DFT results

formula, symmetry, method, spin splitting at the top of the valence band with the r2SCAN meta-GGA [meV], r2SCAN-calculated Rashba SOC parameter α of the VB edge [eV Å], r2SCAN spin splitting at the conduction band minimum [meV], CBM Rashba splitting parameter calculated with r²SCAN [eV Å], valence-band-edge valley splitting calculated with r²SCAN [meV]
GaAlS3, R-3m, r2SCAN with spin-orbit coupling, 0.000, 0.00, 0.000, 0.00, 0.000